Calculated properties

We ran SevenNet-0 (machine-learned potential) on 2H delafossite silver cobalt oxide (+2.25% biaxial strain in the (0001) plane, other dimensions held) and found that its E(ε) − E(0) is 9.408 meV per atom and its average of the two in-plane principal stresses (tension taken as positive) is 4.958 GPa.
When a 2D sheet of nickel dioxide (+1.5% biaxial strain in its plane) is calculated with DFT (PBEsol), the E(ε) − E(0) is 5.587 meV per atom and the mean in-plane stress (σ$_{xx}$ + σ$_{yy}$)/2 (negative in compression) is 2.739 N/m.
When cubic lanthanum aluminate (-0.5% biaxial strain in the (001) plane) is calculated with PET-OMat-S (machine-learned potential), the E(ε) − E(0) is 0.648 meV per atom and the average of the two in-plane principal stresses (tension taken as positive) is -1.863 GPa.
When AuCu$_{2}$Ag (P3m1) (+2.4% biaxial strain in the (10-10) plane, other dimensions held) is calculated with PET-MAD-S 1.6 (machine-learned potential), the E(ε) − E(0) is 13.11 meV per atom and the average of the two in-plane principal stresses (tension taken as positive) is 5.508 GPa.
When NbZrHfN$_{3}$ (Imm2) (+1.6% biaxial strain in the (001) plane, other dimensions held) is calculated with PET-OMAD-S (machine-learned potential), the E(ε) − E(0) is 10.93 meV per atom and the average of the two in-plane principal stresses (tension taken as positive) is 9.446 GPa.
We ran PET-OMAD-S (machine-learned potential) on AlInB$_{2}$Sb$_{4}$ (Cm) (-3% biaxial strain in the (001) plane, other dimensions held) and found that its E(ε) − E(0) is 23.27 meV per atom and its average of the two in-plane principal stresses (tension taken as positive) is -5.462 GPa.
When Sn$_{2}$Si$_{4}$C$_{5}$Ge (Cm) (+2.25% shear strain between [010] and [100]) is calculated with r2SCAN meta-GGA, the E(ε) − E(0) is 2.087 meV per atom and the tangential stress is 2.171 GPa.
We ran CHGNet 0.3.0 (machine-learned potential) on Al$_{2}$NiPt (P4/mmm) (+3.38% shear strain between [010] and [001]) and found that its E(ε) − E(0) is 2.591 meV per atom and its tangential stress is 1.876 GPa.
We ran DFT (PBEsol) on ordered HgS$_{0.5}$Se$_{0.5}$ (Cm) (+2.4% biaxial strain in the (001) plane, other dimensions held) and found that its E(ε) − E(0) is 10.05 meV per atom and its average of the two in-plane principal stresses (tension taken as positive) is 2.554 GPa.
We ran PET-OMat-S (machine-learned potential) on parascandolaite (potassium magnesium fluoride) (+3% uniaxial strain along [110]) and found that its E(ε) − E(0) is 3.761 meV per atom and its σ (uniaxial, tension positive) is 2.990 GPa.
When gamma-TiCu (P4/nmm) (+1.6% uniaxial strain along [100], other dimensions held) is calculated with EAM (force field), the E(ε) − E(0) is 1.300 meV per atom and the σ (uniaxial, tension positive) is 1.726 GPa.
When ordered Ge$_{0.125}$Si$_{0.875}$ (P-43m) (+1% uniaxial strain along [111]) is calculated with GFN1-xTB (tight binding), the E(ε) − E(0) is 0.941 meV per atom and the σ (uniaxial, tension positive) is 1.340 GPa.
When MgSiO3 (R32) (-1.2% uniaxial strain along [1-100]) is calculated with MACE-MPA-0+D3(BJ) (machine-learned potential), the E(ε) − E(0) is 1.208 meV per atom and the σ (uniaxial, tension positive) is -3.725 GPa.
We ran PET-OMat-S (machine-learned potential) on Ni$_{2}$Ti$_{2}$HfSi$_{3}$ (Pm) (+2% biaxial strain in the (001) plane) and found that its E(ε) − E(0) is 5.236 meV per atom and its average of the two in-plane principal stresses (tension taken as positive) is 2.808 GPa.
We ran PET-MAD-S 1.6 (machine-learned potential) on ordered Mg$_{0.25}$Zn$_{0.75}$O (Pm) (+1.5% shear strain between [100] and [001]) and found that its E(ε) − E(0) is 0.445 meV per atom and its tangential stress is 0.699 GPa.
We ran WC on TiHfSrBaO$_{6}$ (F-43m) (-2.25% biaxial strain in the (001) plane, other dimensions held) and found that its E(ε) − E(0) is 20.48 meV per atom and its average of the two in-plane principal stresses (tension taken as positive) is -11.38 GPa.
We ran DFT (PBEsol) on wurtzite magnesium oxide (P6$_{3}$mc) (+2.4% uniaxial strain along [0001], other dimensions held) and found that its E(ε) − E(0) is 2.431 meV per atom and its σ (uniaxial, tension positive) is 2.844 GPa.
When Ti3V2CN4 (R3m) (+1.8% shear strain between [0001] and [1-100]) is calculated with PET-MAD-S 1.6 (machine-learned potential), the E(ε) − E(0) is 1.740 meV per atom and the tangential stress is 3.402 GPa.
When NbKO$_{2}$S (P4mm) (+1.5% biaxial strain in the (001) plane) is calculated with MACE-MPA-0 (machine-learned potential), the E(ε) − E(0) is 4.948 meV per atom and the average of the two in-plane principal stresses (tension taken as positive) is 2.691 GPa.
We ran PET-OMAD-S+D3(BJ) (machine-learned potential) on Ti$_{2}$PbBaO$_{6}$ (Amm2) (+0.75% biaxial strain in the (001) plane) and found that its E(ε) − E(0) is 1.463 meV per atom and its average of the two in-plane principal stresses (tension taken as positive) is 2.525 GPa.
When Ge$_{3}$Si$_{11}$ (Imm2) (-1.5% uniaxial strain along [100]) is calculated with GFN1-xTB (tight binding), the E(ε) − E(0) is 1.891 meV per atom and the σ (uniaxial, tension positive) is -1.810 GPa.
When Cd$_{2}$Hg$_{2}$S$_{3}$Se (P3m1) (-0.5% biaxial strain in the (11-20) plane) is calculated with r2SCAN meta-GGA, the E(ε) − E(0) is 0.363 meV per atom and the average of the two in-plane principal stresses (tension taken as positive) is -0.360 GPa.
When hexagonal boron nitride (+1% biaxial strain in the (0001) plane) is calculated with optB88-vdW, the E(ε) − E(0) is 5.917 meV per atom and the average of the two in-plane principal stresses (tension taken as positive) is 10.03 GPa.
We ran SCAN on a 2D sheet of PtHfS$_{2}$Se$_{2}$ (+3.2% biaxial strain in its plane) and found that its E(ε) − E(0) is 18.50 meV per atom and its mean in-plane stress (σ$_{xx}$ + σ$_{yy}$)/2 (negative in compression) is 2.477 N/m.
When Cu$_{6}$Ni$_{2}$Pt$_{3}$Co (Pmm2) (-2.4% biaxial strain in the (100) plane) is calculated with EAM (force field), the E(ε) − E(0) is 10.45 meV per atom and the average of the two in-plane principal stresses (tension taken as positive) is -5.819 GPa.
When VTa$_{3}$O$_{10}$ (Amm2) (+2.25% biaxial strain in the (100) plane, other dimensions held) is calculated with PET-MAD-S 1.6 (machine-learned potential), the E(ε) − E(0) is 11.80 meV per atom and the average of the two in-plane principal stresses (tension taken as positive) is 4.970 GPa.
We ran rigid-ion Morse (force field) on ilmenite-type zinc metatitanate (-2.4% biaxial strain in the (11-20) plane) and found that its E(ε) − E(0) is 12.76 meV per atom and its average of the two in-plane principal stresses (tension taken as positive) is -8.600 GPa.
We ran PBEsol+D3(BJ) on CdHg2S3 (Cm) (-2% biaxial strain in the (100) plane) and found that its E(ε) − E(0) is 5.555 meV per atom and its average of the two in-plane principal stresses (tension taken as positive) is -1.794 GPa.
When InAlN2 (R-3m) (+0.5% biaxial strain in the (0001) plane) is calculated with DFT (PBEsol), the E(ε) − E(0) is 0.734 meV per atom and the average of the two in-plane principal stresses (tension taken as positive) is 2.477 GPa.
We ran PET-OMat-S (machine-learned potential) on sodium nickel oxide (P2$_{1}$/c) (+3% biaxial strain in the (001) plane) and found that its E(ε) − E(0) is 11.03 meV per atom and its average of the two in-plane principal stresses (tension taken as positive) is 5.476 GPa.
We ran PET-OMAD-S (machine-learned potential) on orthorhombic Ni$_{3}$Sb (-1% uniaxial strain along [001]) and found that its E(ε) − E(0) is 0.610 meV per atom and its σ (uniaxial, tension positive) is -1.536 GPa.
We ran SevenNet-0 (machine-learned potential) on In$_{4}$CdMgO$_{8}$ (F-43m) (-2% uniaxial strain along [110]) and found that its E(ε) − E(0) is 2.156 meV per atom and its σ (uniaxial, tension positive) is -2.484 GPa.